DFT results

HSE06 on r²SCAN geometries run on a-In–Ga–Zn–O with cation ratio In:Ga:Zn = 2:2:1, O atom (bonded to 1 In, 2 Ga and 1 Zn; 3.21 Å from the defect) at interstitial H (charge -1; as a hydroxyl; nearest metals Ga at 2.4 Å, In at 2.6 Å, In at 2.7 Å, In at 3.2 Å and In at 3.2 Å) (remark: such values missed their lab check; a learned potential made the glass; metals trap two of the electrons, and in HSE06 such forms are almost never as stable as charge +1; includes a lasting rearrangement of the glass) finished: oxygen-17 quadrupolar coupling C_Q = -3.01 MHz
r2SCAN run on O_i defect in amorphous In-Zn oxide, cation ratio In:Zn = 2:1, charge -2, as an oxide ion, with O bonded to Zn at 1.98 Å, Zn at 2.01 Å, In at 2.11 Å, In at 2.63 Å (remark: a learned potential made the glass) finished: highest harmonic vibrational frequency of the defect atoms (host fixed) = 511 cm-1, Bader charge on that O atom = -1.26 e
transition-state theory on optB88-vdW//r²SCAN+rVV10 run on amorphous Si3N4 with 4.3 NH2 and 4.3 NH per nm², reaction N-H* + MoCp2H2 → N-MoH2(C5H5)* + CpH (MoCp2H2 = bis(cyclopentadienyl)dihydridomolybdenum) at a full inhibitor layer of acetylacetone (enol) (bound by Hacac + NH2* → C5H7O2* + NH3; 3.4 per nm²), 1.16 nm² cell, gas at 10 Pa (remark: not checked against measurements; a structure isn't fully relaxed; from a constrained structure, not a true saddle; its edge-sharing tetrahedra may be unusually reactive; one patch of a glass that a learned potential made; the slab has a lower form; with estimated vibrations) finished: log k (base 10, k in s⁻¹) for the surface reaction from the adsorbed state at 250 °C = -62.5
HSE06 run on interstitial Cl in amorphous InGaZnO4 (cooled at 270 K/ps), at a site where it rests at charge -1 as a chloride ion, with Cl bonded to Zn at 2.34 Å, In at 2.53 Å, Fermi level at the conduction band minimum, against ½Cl2 (remark: a learned potential made the glass; not checked against measurements; one site in one model) finished: defect formation energy E^f[X^q] for q = -1 = -1.13 eV
PBE0-D3(BJ) run on the gas-phase reaction ScMe3 + NH3 → ScMe2(NH2) + CH4 finished: absolute value of the TS imaginary frequency = 1313 cm-1, breaking N-H bond length in the transition state = 1.310 angstrom, breaking Sc-C bond length in the transition state = 2.323 angstrom, d_TS(C-H), forming bond = 1.473 angstrom, d_TS(Sc-N), forming bond = 2.116 angstrom
HSE06 on r²SCAN geometries run on a-In–Ga–Zn–O with cation ratio In:Ga:Zn = 1:3:6, O atom (bonded to 4 Zn; 3.78 Å from the defect) at interstitial H (charge -1; as H on metal; nearest metals Ga at 1.6 Å, Zn at 1.9 Å, Ga at 2.5 Å, Zn at 3.2 Å and Zn at 3.5 Å) (remark: such values missed their lab check; a learned potential made the glass; usually not the lowest form at this charge) finished: oxygen-17 quadrupolar coupling C_Q = 0.68 MHz
r²SCAN-D4//ωB97X-D3(BJ) run on gas-phase DI channel e⁻ + POCl2 → 2e⁻ + POCl⁺ + Cl (remark: not checked against measurements) finished: 0 K thermochemical limit for the reaction = 12.74 eV
PBEsol (partly with r²SCAN force constants) + T-matrix and Boltzmann transport run on hexagonal indium mononitride, Mg replacing In, -1 charge state, excluding phonon scattering by free carriers, isotropic average (remark: the same calculation in r2SCAN missed its lab check on dopants that give free carriers; the defect's scattering is probably a little low; the host's gap nearly or wholly closes in this functional) finished: threshold defect concentration (10% decrease in lattice thermal conductivity κ_lat, 300 K) = 8.4e+18 cm^-3, threshold defect concentration (50% decrease in lattice thermal conductivity κ_lat, 300 K) = 1.6e+20 cm^-3
ωB97M-V/SMD//B3LYP-D4 run on acid hydrolysis reaction of Si(OH)3-OSn(OH)3 with H3O⁺ (aqueous Si–O cleavage, Sn silicate cluster model), explicit solvation by 3 further H2O, 1 mol dm⁻³ etchant, by an associative mechanism (remark: this method missed its lab check; includes the metal's uptake of water; the metal may hold too few waters; forms with a further bridge, which can be much lower, were left out) finished: electronic energy change on forming the reactant complex from the isolated reactants = -125.5 kJ/mol, E_el(TS1, Si-O formation) − E_el(separated reactants) = -73.7 kJ/mol, first-intermediate (adduct) electronic energy relative to the free reactants = -77.0 kJ/mol, relative electronic energy of TS2 (H transfer, separated reactants as zero) = -63.2 kJ/mol, INT2 (adduct) electronic energy relative to infinitely separated reactants = -90.1 kJ/mol, electronic energy of TS3 (Si-O bond cleavage) relative to the separated reactants = -82.6 kJ/mol
rev-vdW-DF2//r²SCAN+rVV10 run on α-cristobalite SiO2(101) surface with 4.9 single silanols/nm², etch step (*O)Si(CH3)3 + HF(g) → *OH + SiF(CH3)3(g) (HF breaking the last Si-O back bond), supercell cross-section 1.63 nm² (remark: not checked against measurements) finished: adsorption energy E_ads before reaction (negative = exothermic) = -0.66 eV, E_rxn (non-interacting products minus non-interacting reactants) = -0.13 eV, ΔE_rxn from isolated reactants to adsorbed products (before desorption) = -0.65 eV, desorption energy E_des of the volatile product = 0.52 eV
r²SCAN+rVV10 run on clean ruthenium (0001) surface, reaction Hf(NO3)4 → HfN4O12* (with its ring open) at a full inhibitor layer of bis(dimethylamino)dimethylsilane (bound by SiMe2(NMe2)2 → SiC6H17N2* + ½ H2; 1.9 per nm²), simulation cell cross-section 1.57 nm² (remark: the inhibitors move aside, over an unknown barrier) finished: Bader partial charge on the reacting O atom in the transition-state structure = -0.94 e, Bader partial charge on the reacting N atom in the transition-state structure = 0.33 e
transition-state theory on r²SCAN+rVV10 run on Si(111) capped by a monolayer of Cl, one on each topmost Si, etch step (*Si)SiCl3 + *Si-Cl → *Si-*Si + SiCl4(g), where the two that stay were already bonded before the step (SiCl4 leaving, with a neighbour's Cl; once the site has reacted with 2 HCl), 1.15 nm^2 surface supercell (remark: this method missed its lab check on barriers; includes the strain of a crowded layer) finished: base-10 logarithm of the rate constant over the barrier, in s⁻¹, at 25 °C = 6.7, base-10 logarithm of the rate constant over the barrier, in s⁻¹, at 250 °C = 9.7, base-10 logarithm of the rate constant over the barrier, in s⁻¹, at 600 °C = 11.4